Simulation summary

Formula & Space group & Functional & Volume [Å³/atom] \\
\hline
Ga$_3$NAs$_2$ & Imm2 & PET-OMAD-S (machine-learned potential) & 18.2 \\